Computed values

crystal; space group; system; functional; remark; result
Ag₂BeSiO₄; No. 82; -; hybrid DFT (HSE06); -; smallest HSE06 direct gap between the first and second conduction bands near the band edge 4.77 eV
bismuthinite (bismuth sulfide); -; carriers: electrons; hybrid DFT (HSE06); -; "smallest HSE06 direct gap between the first and second conduction bands near the band edge 0.23 eV; HSE06 minimum same-k energy spacing from the lowest conduction band to the next near the conduction band minimum (up to 5 eV) 0.23 eV; average in-plane electron effective mass (HSE06) 0.73 m_e"
Li₂HgSiO₄; No. 121; -; hybrid DFT (HSE06); or more; smallest HSE06 direct gap between the first and second conduction bands near the band edge 3 eV
Ge₂TeI₂; No. 166; carriers: both; hybrid DFT (HSE06); -; "smallest HSE06 direct gap between the first and second conduction bands near the band edge 0.22 eV; HSE06 minimum same-k energy spacing from the lowest conduction band to the next near the conduction band minimum (up to 5 eV) 0.22 eV; HSE06 hole effective mass along the lightest direction 0.36 m_e; mh* in the heaviest direction (HSE06) 1.63 m_e; HSE06 density-of-states hole mass mdh 0.52 m_e; assured hole density-of-states effective mass (HSE06) 0.52 m_e"
Cd2ZnO3; Imm2; -; hybrid DFT (HSE06); or more; "smallest HSE06 direct gap between the first and second conduction bands near the band edge 3 eV; HSE06 minimum same-k energy spacing from the lowest conduction band to the next near the conduction band minimum (up to 5 eV) 5.00 eV"
CdGaF5; C2/c; carriers: electrons; hybrid DFT (HSE06); or more; smallest HSE06 direct gap between the first and second conduction bands near the band edge 3 eV
alpha-LiGaGeO₄; -; carriers: electrons; hybrid DFT (HSE06); -; "smallest HSE06 direct gap between the first and second conduction bands near the band edge 2.22 eV; HSE06 minimum same-k energy spacing from the lowest conduction band to the next near the conduction band minimum (up to 5 eV) 2.22 eV"
zinc-blende ZnSe; F-43m; -; hybrid DFT (HSE06); or more; smallest HSE06 direct gap between the first and second conduction bands near the band edge 3 eV
CsAgTe; No. 194; carriers: both; hybrid DFT (HSE06); -; "smallest HSE06 direct gap between the first and second conduction bands near the band edge 0.60 eV; HSE06 minimum same-k energy spacing from the lowest conduction band to the next near the conduction band minimum (up to 5 eV) 0.60 eV; HSE06 hole effective mass along the lightest direction 0.16 m_e; mh* in the heaviest direction (HSE06) 3.48 m_e; HSE06 density-of-states hole mass mdh 0.39 m_e; assured hole density-of-states effective mass (HSE06) 0.39 m_e"
HgGeF₆; No. 84; carriers: electrons; hybrid DFT (HSE06); -; "smallest HSE06 direct gap between the first and second conduction bands near the band edge 1.99 eV; HSE06 minimum same-k energy spacing from the lowest conduction band to the next near the conduction band minimum (up to 5 eV) 1.99 eV"
GaSiSe; No. 166; carriers: electrons; hybrid DFT (HSE06); -; "smallest HSE06 direct gap between the first and second conduction bands near the band edge 0.47 eV; HSE06 minimum same-k energy spacing from the lowest conduction band to the next near the conduction band minimum (up to 5 eV) 0.47 eV"
gallium(III) sulfide; No. 166; -; hybrid DFT (HSE06); or more; smallest HSE06 direct gap between the first and second conduction bands near the band edge 3 eV
tetragonal TlInSe2; I4/mcm; carriers: both; hybrid DFT (HSE06); -; "smallest HSE06 direct gap between the first and second conduction bands near the band edge 1.56 eV; HSE06 minimum same-k energy spacing from the lowest conduction band to the next near the conduction band minimum (up to 5 eV) 1.56 eV; HSE06 hole effective mass along the lightest direction 0.32 m_e; mh* in the heaviest direction (HSE06) 1.62 m_e; HSE06 density-of-states hole mass mdh 0.55 m_e; assured hole density-of-states effective mass (HSE06) 0.55 m_e"
Ag₂MgSiO₄; No. 82; -; hybrid DFT (HSE06); or more; smallest HSE06 direct gap between the first and second conduction bands near the band edge 3 eV
CaInGaO₄; No. 62; carriers: electrons; hybrid DFT (HSE06); -; "smallest HSE06 direct gap between the first and second conduction bands near the band edge 1.6 eV; HSE06 minimum same-k energy spacing from the lowest conduction band to the next near the conduction band minimum (up to 5 eV) 1.60 eV"
BeGa₂O₄; No. 62; carriers: electrons; hybrid DFT (HSE06); -; "smallest HSE06 direct gap between the first and second conduction bands near the band edge 2.03 eV; HSE06 minimum same-k energy spacing from the lowest conduction band to the next near the conduction band minimum (up to 5 eV) 2.03 eV"